First-principles data

DFT-HSE06 predicts that a germanium vacancy close to the interface between SiO$_2$ and Si$_{0.5}$Ge$_{0.5}$(001) strained to the Si lattice constant (d$_{int}$ = 4.9 Å in Si$_{0.5}$Ge$_{0.5}$ (interface #2), 1NN shell: 2 Ge, 2 Si) (remark: one site in one model; one charge is only metastable; not converged with the cell's size; this method missed its lab check) has a vertical trap level above E$_V$ of Si$_{0.5}$Ge$_{0.5}$, charge state +1 → 0 of -0.08 eV, a Franck-Condon relaxation energy in charge state 0 after the vertical transition from +1 of 0.16 eV and a mass-weighted distortion ΔQ (+1/0) of 8.5 amu^½ Å.